With r2SCAN + spin-orbit coupling, we obtain for negative charge carriers (e⁻) in BaPt(PO4)2 (C2/m, No. 12) a Seebeck coefficient at 300 K and a carrier concentration of 1e+18 cm⁻³ of -696 uV/K, a Seebeck coefficient at 300 K and a carrier concentration of 1e+19 cm⁻³ of -498 uV/K, a Seebeck coefficient at 300 K and a carrier concentration of 1e+20 cm⁻³ of -302 uV/K and a Seebeck coefficient at 300 K and a carrier concentration of 1e+21 cm⁻³ of -120 uV/K. Calculations on ScAl2F9 (P-3m1) with r²SCAN (remark: without LO-TO splitting) yield an ω_max(Γ) of 738 cm⁻¹.